First-principles data

(100)-oriented tetragonal ZrTiCu surface in I4mm, d_slab = 9.2 Å; HSE06 (remark: doubtful: it includes the strain energy of another functional's geometry); γ_surf: 2.1 J m⁻²
Fe3PtPd2 in Pmmm, (110) surface, 8.7 Å film; PBEsol; γ_surf: 2.1 J m⁻²
MgScHfFe in P4mm, (110) surface, 8.6 Å film; r2SCAN+rVV10; γ_surf: 1.6 J m⁻²
PbCd2ZnSe4 in Cm, (010) surface, 8.5 Å film; r2SCAN; γ_surf: 0.2 J m⁻²
Zn4Al3 in P63/m, (0001) surface, 9.2 Å film; HSEsol (remark: doubtful: it includes the strain energy of another functional's geometry); γ_surf: 0.6 J m⁻²
Ca2Cu3Zn in P63/mmc, (10-10) surface, 9.2 Å film; WC (remark: doubtful: it includes the strain energy of another functional's geometry); γ_surf: 1.0 J m⁻²
(100)-oriented tetragonal ordered CdSe₀.₂Te₀.₈ surface in I4̄m2, d_slab = 6.8 Å; PBEsol; γ_surf: 0.3 J m⁻²
(110)-oriented tetragonal Fe₅Co₃PtNi surface in P4mm, d_slab = 7.7 Å; HSE06 (remark: doubtful: it includes the strain energy of another functional's geometry); γ_surf: 2.3 J m⁻²
(100)-oriented tetragonal FePt₄Pd₄ surface in I4/mmm, d_slab = 8.2 Å; MS1 (remark: doubtful: it includes the strain energy of another functional's geometry); γ_surf: 2.2 J m⁻²
(001)-oriented orthorhombic Hf₂Pd₂Au surface in Cmcm, d_slab = 9.7 Å; PBEsol; γ_surf: 1.7 J m⁻²
BaVSn2F8 in P-1, (110) surface, 10.4 Å film; vdW-DF2 (remark: doubtful: it includes the strain energy of another functional's geometry); γ_surf: 0.3 J m⁻²
BaIr2In5 in Immm, (100) surface, 6.5 Å film; HSE06 (remark: doubtful: it includes the strain energy of another functional's geometry); γ_surf: 0.9 J m⁻²